Calculated properties

r2SCANh predicts that Ag15MgSiP15N32 (P1) has a calculated electronic band gap of 3.1 eV.